Formula	Functional	Remark	Result
(Al2O3)0.467(Y2O3)0.2(SiO2)0.333 glass	DFT (r2SCAN)	a learned potential made the glass	static dielectric constant 9.28
(Ga2O3)0.905(WO3)0.095 glass	r²SCAN+rVV10	a learned potential made the glass	density 5.364 g/cm³; Young's modulus 104 GPa; mean coordination of the cations 4.66; mean bond length 1.894 Å; formation energy -2.01 eV/atom
P5Se51S44 glass	r²SCAN with HSE06's shift	a learned potential made the glass; this method failed a lab check: Tauc gap, between like materials	calculated Tauc gap 1.85 eV
(ZrO2)0.71(TiO2)0.29 glass	r²SCAN with HSE06's shift	a learned potential made the glass	calculated Tauc gap 4.37 eV; refractive index at 633 nm 2.257
Co83Hf17 glass	DFT (r2SCAN)	a learned potential made the glass	density 10.51 g/cm³; mean coordination 12.5; mean bond length 2.615 Å; formation energy -0.0358 eV/atom
Si0.65Al0.3Y0.05O0.529N0.864 glass	r²SCAN+rVV10	a learned potential made the glass	density 3.110 g/cm³; Young's modulus 182 GPa; mean coordination of the cations 4.21; mean bond length 1.806 Å; formation energy -1.86 eV/atom
amorphous Zn69Ga19Sn12 oxide	DFT (r2SCAN)	a learned potential made the glass	static dielectric constant 14.3
Ge50Te45S5 glass	r²SCAN with HSE06's shift	a learned potential made the glass; this method failed a lab check: Tauc gap, between like materials	calculated Tauc gap 0.413 eV
Ge25Sb20Te16Se39 glass	r²SCAN with HSE06's shift	a learned potential made the glass; this method failed a lab check: Tauc gap, between like materials	calculated Tauc gap 0.863 eV
Si0.68Ca0.2B0.12O0.535N0.803 glass	DFT (r2SCAN)	a learned potential made the glass	static dielectric constant 9.16
amorphous As20Ge17Se63	r²SCAN with HSE06's shift	a learned potential made the glass	refractive index at 1550 nm 2.621
amorphous La61Si39 oxide	hybrid DFT (HSE06)	a learned potential made the glass	calculated gap with tail states 5.38 eV
Fe78Ta10P12 glass	DFT (r2SCAN)	a learned potential made the glass	density 8.688 g/cm³; mean coordination 12.4; mean bond length 2.607 Å; formation energy -0.0318 eV/atom
Hf0.8Si0.2O0.8N0.8 glass	DFT (r2SCAN)	a learned potential made the glass	static dielectric constant 20.6
As10Te50Se40 glass (at.%)	r²SCAN+rVV10	a learned potential made the glass	density 5.173 g/cm³; Young's modulus 16.7 GPa; mean coordination 2.24; mean bond length 2.620 Å; formation energy 0.0793 eV/atom
(HfO2)0.578(TiO2)0.235(Ta2O5)0.07(ZrO2)0.118 glass	r²SCAN with HSE06's shift	a learned potential made the glass	calculated Tauc gap 4.36 eV; refractive index at 633 nm 2.190
Ge7Sb31Se12S50 glass	DFT (r2SCAN)	a learned potential made the glass	static dielectric constant 15.4
(SiO2)0.715(Al2O3)0.212(ZnO)0.073 glass	r²SCAN+rVV10	a learned potential made the glass	density 2.640 g/cm³; Young's modulus 83.9 GPa; mean coordination of the cations 4.07; mean bond length 1.701 Å; formation energy -2.95 eV/atom
SiO0.255N1.163 glass	r²SCAN+rVV10	a learned potential made the glass	density 2.994 g/cm³; Young's modulus 235 GPa; mean coordination of the cations 4.02; mean bond length 1.726 Å; formation energy -1.34 eV/atom
Si0.62Y0.22Al0.16O1.207N0.402 glass	r²SCAN with HSE06's shift	a learned potential made the glass	calculated Tauc gap 5.15 eV; refractive index at 633 nm 1.775
(Lu2O3)0.29(HfO2)0.551(Ta2O5)0.159 glass	r²SCAN+rVV10	a learned potential made the glass	density 9.013 g/cm³; Young's modulus 123 GPa; mean coordination of the cations 6.24; mean bond length 2.133 Å; formation energy -3.59 eV/atom
La0.5Sc0.5O1.39N0.073 glass	DFT (r2SCAN)	a learned potential made the glass	static dielectric constant 23.3
(SiO2)0.6(MgO)0.289(Al2O3)0.111 glass	DFT (r2SCAN)	a learned potential made the glass	formation energy -2.959 eV/atom
amorphous Ta40Zr40Ge20 oxide	DFT (r2SCAN)	a learned potential made the glass	static dielectric constant 16.8